DFT results

| formula | symmetry | theory | remark | net spin moment [μB per atom] |
|---|---|---|---|---|
| hexagonal Ga1 Hf3 N2 | P6_3/mmc | r²SCAN+rVV10 | - | 0.00 |
| rhombohedral Mo3 Nb4 Ti1 | R-3m | r2SCAN | - | 0.00 |
| hexagonal Ca1 P2 Tl2 | P6_3/mmc | HSE06 | - | 0.00 |
| orthorhombic Au2 Ca1 Si1 | Pnma | r2SCAN | - | 0.00 |
| orthorhombic Al1 Ir1 O4 | Cmmm | r2SCAN | - | 0.00 |
| orthorhombic Nb3 O15 Sb5 | Pnc2 | r²SCAN+rVV10 | - | 0.00 |
| orthorhombic SiCH4Br | Pbca | HSEsol | - | 0.00 |
| orthorhombic Al1 Rh6 Ti5 | Immm | LDA | - | 0.00 |
| monoclinic H1 Sb2 Zr2 | C2/m | r²SCAN+rVV10 | - | 0.00 |
| monoclinic Cu1 Nd1 S2 | P2_1/c | r2SCAN | 4f moments left out | 0.00 |
| monoclinic Nb1 O2 | P2_1/c | HSE06 | - | 0.00 |
| triclinic Al24 B7 N32 V1 | P1 | r2SCAN | the magnetic order is undecided | 0.03 |
| rhombohedral Mg1 O3 Pt1 | R-3 | r2SCAN | - | 0.00 |
| tetragonal Ca1 Ge2 Ni2 | I4/mmm | r²SCAN+rVV10 | - | 0.00 |
| orthorhombic Co5 Ta3 | Cmcm | r2SCAN | the magnetic order is undecided | 0.00 |
| triclinic C16 Sr1 Ta8 Ti7 | P-1 | PBEsol | - | 0.00 |